Calculated properties

crystal & case & theory & remark & density of states at the Fermi level in cation plane 13 [per eV per cation] & density of states at the Fermi level in cation plane 14 [per eV per cation] & density of states at the Fermi level in cation plane 15 [per eV per cation] & density of states at the Fermi level in cation plane 16 [per eV per cation] & density of states at the Fermi level in cation plane 17 [per eV per cation] \\
\hline
short-circuited SrVO3/PbTiO3/SrVO3 (001) capacitor with a tetragonal P4mm film and VO2-terminated electrodes & 17 cation planes thick, ending in PbO, cubic perovskite SrVO3 strained to fit the film, abrupt single-domain model, planes counted from the interface that the polarization points away from & r2SCAN+rVV10 & not checked against measurements & 0.0034 & 0.41 & 0.0086 & 0.63 & 0.034 \\